{"compound": "Zn2Cd2Se3S", "space_group": "Fmm2, #42", "method": "PBE", "volume [Å^3/atom]": 25.6}
{"compound": "ordered Sn0.5Ge0.5Se", "space_group": "P21/m, #11", "system": "2D form, 1L", "method": "PET-OMAD-S (machine-learned potential)", "remark": "doubtful: it includes the strain energy of another functional's geometry", "formation energy per atom [eV atom⁻¹]": -0.24}
{"compound": "ordered Sn0.5Ge0.5C", "space_group": "P3m1, #156", "system": "Ga_Ge defect (site 2 of 2), 1 in every 8 substituted", "method": "PBE", "lattice parameter along the a axis [Å]": 3.430, "c [Å]": 11.27, "average distance from the dopant site to its 4 nearest neighbors [Å]": 2.102, "relative change in volume per atom [%]": 0.247}
{"compound": "NbMnC2", "space_group": "P63/mmc, #194", "method": "PBEsol", "volume [Å^3/atom]": 9.5}
{"compound": "ordered In0.25Al0.625Ga0.125", "space_group": "Fmmm, #69", "method": "PBE", "formation energy per atom [eV atom⁻¹]": 0.12}
{"compound": "Hg2CdMg2S5", "space_group": "I-4m2, #119", "method": "LDA", "volume [Å^3/atom]": 23.5}
{"compound": "InAlPSb", "space_group": "P3m1", "system": "neutral Al-on-In antisite, 36-atom cell", "method": "PBE0", "calculated largest energy gap near the Fermi level [eV]": 1.627, "calculated gap between the highest occupied and lowest unoccupied levels [eV]": 1.627}
{"compound": "Ga2ZnTi", "space_group": "P4/mmm, #123", "system": "Ag_Zn defect, 1 in every 8 substituted", "method": "LDA", "D(E) averaged from about 0.4 eV below to about 0.4 eV above E_F [states/eV per atom]": 0.344}
{"compound": "MgGe2O5", "space_group": "P-1", "method": "PBEsol", "effective mass of electrons [m0]": 0.31}
{"compound": "ZnPt3S4O2", "space_group": "Amm2, #38", "method": "WC", "remark": "doubtful: it includes the strain energy of another functional's geometry", "excess enthalpy over a mechanical mixture of Cmmm Pt3ZnO6 and Cmmm Pt3ZnS6 [meV/atom]": 73.16}
{"compound": "MnKCsH6", "space_group": "F-43m, #216", "method": "PBE", "effective mass of electrons [m0]": 3.10}
{"compound": "Sn3PbO8", "space_group": "Cmmm, #65", "method": "PBEsol", "calculated energy band gap [eV]": 0.18}